Calculated properties

At the TM level, KNa2YCl6 in #148 (remark: doubtful) shows a hole eff. mass (directional harmonic avg.) of 5.867 m₀.